Within r²SCAN+rVV10, a free-standing (100) film of 6 cation layers cut from antipolar orthorhombic (Pbca) ZrO2 (indexed on a 10.1 × 5.3 × 5.1 Å cell, with 2 HF taken up on each face per 27 Å² cell) (remark: not checked against measurements; the bare film is only metastable; sensitive to the arrangement of H) is found to have an ionisation potential shift relative to the clean slab (measured from the bulk valence band maximum, averaged over the two faces) of 0.26 eV. Within one-shot HSE06 on r²SCAN+rVV10 orbitals and geometries, a T-phase (P42/nmc) Hf0.5Zr0.5O2 (100) film with 8 layers of metal ions and vacuum on both sides (indexed on a 3.6 × 3.6 × 5.2 Å cell, Hf and Zr in alternate planes, with 1 × (O replaced by NH) on each face per 37 Å² cell) (remark: not checked against measurements; the bare film is only metastable; it may have no barrier to the lower form; sensitive to the arrangement of H; only metastable) is found to have an ionisation potential shift relative to the clean slab (measured from the bulk valence band maximum, averaged over the two faces) of -0.64 eV.